Compound; Symmetry; Method; Remark; Mixing enthalpy with respect to P21/m BaN₆ and P21/m CaN₆ [meV per atom]
monoclinic BaCaN₁₂ (barium calcium nitride); No. 6; HSEsol+SOC; doubtful: the cell and its end members may not have kept one structure; 19.69